an MFM capacitor at V = 0 (film: Pca21 ZrO$_{2}$ (001), both electrodes: W (110)) (8 cation planes thick, bcc W strained to fit the film, abrupt single-domain model, polarization counted from cubic fluorite, with 1/2 O added and 1/2 H added for each outermost cation at its top interface, polarized toward the top interface, at the interface that the polarization points away from) was studied in r2SCAN+rVV10 (remark: not checked against measurements), where its surface density of contacts between the film's O and the electrode's W equals 17.5 per nm², its shortest O(film)–W(electrode) distance equals 2.04 Å, its mean contact distance between the film's oxygen and the electrode's tungsten atoms equals 2.16 Å, its surface density of contacts between the film's Zr and the electrode's W equals 28.8 per nm², its shortest Zr(film)–W(electrode) distance equals 2.97 Å and its mean contact distance between the film's zirconium and the electrode's tungsten atoms equals 3.44 Å.